| Compound | Case | Theory | Remark | Adsorption energy for molecular (undissociated) adsorption, negative if favourable [eV] |
|---|---|---|---|---|
| a-HfO2 slab with 6.7 surface OH per nm² | tetrakis(dimethylamido)hafnium adsorbed on a full inhibitor layer of pinacolborane (bound by HBpin + H* → BC6H12O2* + H2; 3.3 per nm²), less one molecule per cell,, 1.19 nm² of surface per supercell | rev-vdW-DF2//r2SCAN+rVV10 | not checked against measurements; one patch of a glass that a learned potential made | -0.83 |